First-principles data

We ran r2SCAN on WRe3P6Sb2 (Cm) and found that its mean distance from the Re site to its 7 nearest neighbours is 2.574 Å.